Simulation summary

orthorhombic Ti<sub>2</sub>Pd<sub>3</sub> (space group Cmcm, no. 63), +3.6% [010]/[001] shear strain; r2SCAN; electronic DOS in a window of about ±0.2 eV centered on the Fermi energy 0.675 states/eV per atom